Computed values

At the r²SCAN+rVV10 level, rhombohedral TiSnSi2Se6 in R3 shows a magnetization M of 0.00 Bohr magnetons per atom. According to DFT-r2SCAN, trigonal W4ReN3 in P3m1 has a magnetization M of 0.00 Bohr magnetons per atom. At the DFT-PBEsol level, trigonal BaNi4 in P-3 (remark: the magnetic order is undecided) shows a magnetization M of 0.40 Bohr magnetons per atom. According to r²SCAN+rVV10, orthorhombic Ba2MgAsP in Cmc2_1 has a magnetization M of 0.00 Bohr magnetons per atom. At the r²SCAN+rVV10 level, rhombohedral Au3AsS3 in R3c shows a magnetization M of 0.00 Bohr magnetons per atom. According to DFT-r2SCAN, orthorhombic CsKrF3 in Cmmm has a magnetization M of 0.00 Bohr magnetons per atom. At the DFT-r2SCAN level, tetragonal Cd2PI in P4_12_12 shows a magnetization M of 0.00 Bohr magnetons per atom. According to DFT-r2SCAN, monoclinic Ca2Nb2O7 in Cc has a magnetization M of 0.00 Bohr magnetons per atom. At the DFT-HSE06 level, tetragonal K10Zn4Ge4S17 in I-4m2 shows a magnetization M of 0.00 Bohr magnetons per atom. According to r²SCAN+U, orthorhombic Mn2Ti3GeO12 in Cmmm has a magnetization M of 0.00 Bohr magnetons per atom. According to DFT-r2SCAN, NaAg2Be4Al3O10 in R-3m has a magnetization M of 0.00 Bohr magnetons per atom. At the DFT-r2SCAN level, Mn8FeGe7N16 in I-4 shows a magnetization M of 0.12 Bohr magnetons per atom. According to DFT-r2SCAN, Mn2AlPN4 in I-4 has a magnetization M of 0.00 Bohr magnetons per atom. At the DFT-r2SCAN level, monoclinic InSn2SbO8 in C2/m shows a magnetization M of 0.00 Bohr magnetons per atom. According to DFT-r2SCAN, tetragonal Be2PH in I-42d has a magnetization M of 0.00 Bohr magnetons per atom. At the DFT-PBEsol level, orthorhombic LiSc2CoC4 in Immm shows a magnetization M of 0.00 Bohr magnetons per atom. At the r²SCAN+U level, monoclinic AlV7O16 in C2/c (remark: the magnetic order is undecided) shows a magnetization M of 0.00 Bohr magnetons per atom. According to r²SCANh, HgAs2O6 in P-31m has a magnetization M of 0.00 Bohr magnetons per atom. At the DFT-PBEsol level, ScMgNiGa2Al10 in P4mm shows a magnetization M of 0.00 Bohr magnetons per atom. According to PBE0, orthorhombic Cd3Zn13O16 in Pmm2 has a magnetization M of 0.00 Bohr magnetons per atom. At the DFT-r2SCAN level, rhombohedral LuCl3 in R-3c shows a magnetization M of 0.00 Bohr magnetons per atom. According to DFT-r2SCAN, orthorhombic TiMo2C2 in Cmcm has a magnetization M of 0.00 Bohr magnetons per atom. At the DFT-r2SCAN level, orthorhombic DyFeB4 in Cmmm (remark: 4f moments left out) shows a magnetization M of 0.25 Bohr magnetons per atom. At the r²SCAN+rVV10 level, orthorhombic Tb3HfS6 in Pnnm (remark: 4f moments left out) shows a magnetization M of 0.00 Bohr magnetons per atom. At the r²SCAN+D4 level, Cd2Te3Br4 in P-3m1 shows a magnetization M of 0.00 Bohr magnetons per atom. At the r²SCAN+rVV10 level, Zn2BeSe3 in Imm2 shows a magnetization M of 0.00 Bohr magnetons per atom. At the DFT-r2SCAN level, Cs4Hg3ZnIn2Al2Te12 in C2 shows a magnetization M of 0.00 Bohr magnetons per atom. According to DFT-r2SCAN, hexagonal ReB2 has a magnetization M of 0.00 Bohr magnetons per atom. At the HSE06+D3 level, ottemannite Sn2S3 shows a magnetization M of 0.00 Bohr magnetons per atom. At the r²SCAN+rVV10 level, rhombohedral In2SbTe in R-3m shows a magnetization M of 0.00 Bohr magnetons per atom. According to DFT-r2SCAN, rhombohedral Os15PdSi16 in R3 has a magnetization M of 0.00 Bohr magnetons per atom. At the DFT-r2SCAN level, monoclinic BiSb7O19 in Pc shows a magnetization M of 0.00 Bohr magnetons per atom.